compound & symmetry & case & theory & remark & result \\
\hline
Ba$_{4}$SiGeS$_{4}$Se$_{4}$ & Pm & ε_[010] = -1.5%, uniaxial & hybrid DFT (HSE06) & - & calculated bandgap 3.15 eV \\
LuAgO & P4/nmm & - & DFT (r2SCAN) & - & heat of formation -2.16 eV/atom \\
Cu$_{2}$InGaS$_{4}$ & I$\bar{4}$ & - & PET-MAD-S 1.6 (machine-learned potential) & - & V/N 22.4 Å³/atom \\
TiSi2C3 & P3m1 & -0.5% biaxial strain in the (10-10) plane & hybrid DFT (HSE06) & - & calculated minimum vertical band gap 2.075 eV \\
InAlAsSb & Pmm2 & at p = 2 GPa & M06-SX & - & calculated bandgap 1.03 eV \\
WSSe & C2/m & - & rVV10 & - & V/N 19.9 Å³/atom \\
PbZrO$_{3}$ & R$\bar{3}$ & - & DD-RSH-CAM & - & calculated bandgap 4.55 eV \\
SrCaHgF$_{6}$ & Imm2 & - & HSE06+BSE & - & binding energy of the first direct exciton 2.039 eV; real part of the complex refractive index at 589 nm with excitonic effects 1.616 \\
PtN$_{2}$O$_{2}$ & R$\bar{3}$m & - & SevenNet-l3i5+D3(BJ) (machine-learned potential) & - & lowest zone-center optical phonon frequency (negative if imaginary) -125.3 1/cm \\
AcAg$_{2}$BS$_{4}$ & I222 & ε_[100] = -1.2%, uniaxial & hybrid DFT (HSE06) & without LO-TO splitting & highest Γ-point phonon frequency 653 1/cm \\
HfZrPt$_{2}$Se$_{4}$Te$_{4}$ & Cm & - & r2SCAN+D3(BJ) & - & V/N 25.8 Å³/atom \\
AlB$_{4}$N$_{5}$ & Imm2 & +1% (001) biaxial strain & DFT-PBEsol & - & lowest zone-center optical phonon frequency (negative if imaginary) 296.2 1/cm; isotropic average of the lattice thermal conductivity tensor at 300 K 176.2 W m-1 K-1; isotopically pure lattice thermal conductivity κ$_{pure}$ at 300 K, averaged over x, y and z 199.3 W m-1 K-1 \\
MgZnTe$_{2}$ & P$\bar{4}$m2 & - & DFT-PBEsol & - & V/N 30.6 Å³/atom \\
In4P3Sb & P-43m & - & GFN1-xTB (tight binding) & - & Voigt–Reuss–Hill shear modulus 12.53 GPa; Young's modulus E in the Hill approximation 35.24 GPa; second-order elastic constant C$_{11}$ 77.00 GPa; second-order elastic constant C$_{12}$ 55.05 GPa; second-order elastic constant C$_{44}$ 13.69 GPa; VRH Poisson's ratio 0.406 \\
Au & R-3m & - & DFT (LDA) & - & electronic DOS in a window of about ±0.2 eV centered on the Fermi energy 0.290 states/eV per atom; mean magnitude of the group velocity on the Fermi surface 13.01 10⁵ m/s \\
TiTa$_{2}$Pt & Ama2 & - & DFT-PBEsol & - & electronic DOS in a window of about ±0.2 eV centered on the Fermi energy 0.542 states/eV per atom; Voigt–Reuss–Hill shear modulus 115.9 GPa; Young's modulus E in the Hill approximation 296.7 GPa; VRH Poisson's ratio 0.280; longitudinal sound velocity v$_{l}$ (polycrystalline) 4.977 km/s; S-wave velocity of the polycrystalline material 2.753 km/s \\
Al$_{2}$BP$_{2}$As & I$\bar{4}$m2 & ε_[100] = +2%, uniaxial & DFT-PBEsol & - & lowest zone-center optical phonon frequency (negative if imaginary) 93.42 1/cm; isotropic average of the lattice thermal conductivity tensor at 300 K 23.65 W m-1 K-1; κ$_{L}$ perpendicular to c at 300 K 27.88 W m-1 K-1; isotopically pure lattice thermal conductivity κ$_{pure}$ at 300 K, averaged over x, y and z 23.77 W m-1 K-1 \\
GaVO$_{4}$ & I$\bar{4}$ & - & mBEEF & - & calculated bandgap 3.78 eV \\
InAl4Sb3As2 & R3m & - & r2SCAN+SOC & - & hole effective mass (harmonic mean over directions) 0.181 mₑ \\
HfTiSe4 & P2/m & - & rVV10 & - & V/N 24.1 Å³/atom \\
Ti8Fe3Ni & P422 & - & PET-OMat-S (machine-learned potential) & - & incompressibility 132 GPa \\
Ag$_{2}$ZnSiSSe$_{3}$ & Cm & - & hybrid DFT (HSE06) & doubtful: it includes the strain energy of another functional's geometry & heat of formation -0.50 eV/atom \\
Hf$_{2}$Al & I4/mcm & - & PET-OMat-S (machine-learned potential) & - & maximum zone-centre vibrational frequency of the computational cell 407.3 1/cm \\
BaAgPO4 & I-4 & - & DFT-PBEsol & without LO-TO splitting & highest Γ-point phonon frequency 983 1/cm \\
BaAl$_{2}$B$_{2}$O$_{7}$ & R32 & at the lattice parameters of BaSb$_{2}$B$_{2}$O$_{7}$ & DFT (r2SCAN) & - & mean distance to the closest neighbouring atom 1.611 angstrom; mean distance between the aluminum site and the 3 closest atoms 1.689 angstrom \\
BeZnTe$_{2}$ & P$\bar{4}$m2 & ε_[110] = -1.6%, uniaxial & DFT-PBEsol & - & n$_{avg}$ (long-wavelength limit, mean over directions) 2.872 \\
BaPtZn2Si & I4mm & - & DFT-PBEsol & - & incompressibility 80 GPa \\
Sb$_{3}$O$_{4}$Br & P4/mmm & - & PBEsol+D3 & - & lowest zone-center optical phonon frequency (negative if imaginary) 70.25 1/cm \\
BaAg$_{2}$InSn & Imm2 & - & DFT (r2SCAN) & - & heat of formation -0.37 eV/atom \\
Sc3CoIn2 & P4/mmm & +2.4% biaxial strain in the (110) plane & BEEF-vdW & - & magnetic moment 0.06 μB/atom \\
LuTi$_{2}$Ga$_{4}$ & I4/mmm & - & DFT (LDA) & - & electronic DOS in a window of about ±0.2 eV centered on the Fermi energy 0.810 states/eV per atom \\
KCaSb & P4/nmm & - & DFT-PBEsol & without LO-TO splitting & highest Γ-point phonon frequency 202 1/cm \\